We ran r²SCAN on HfTiN2 (space group P63/mmc) and found that its interband ε2 (3 eV) is 5.7 and its interband ε2 (5 eV) is 8.7.
When Ag2PdF6 (space group P-31m) is calculated with r²SCAN, the bulk modulus is 76 GPa.